Simulation summary

crystal  case  method  remark  mean initial-state O 1s binding-energy shift (relative to the same atoms without the defect) [eV]
low-density amorphous InGaZnO4 (5.24 g/cm³)  9 non-hydroxyl O atoms (those within 4 Å of the defect) at interstitial H (charge -1; as a hydroxyl; nearest metals Ga at 2.5 Å, Ga at 2.7 Å, In at 2.7 Å, Ga at 3.3 Å and Zn at 3.3 Å)  DFT (r2SCAN)  not checked against measurements; a learned potential made the glass; metals trap two of the electrons, and in HSE06 such forms are almost never as stable as charge +1; includes a lasting rearrangement of the glass; without the cell's charged background, about 0.2 eV higher per unit of positive charge  -0.23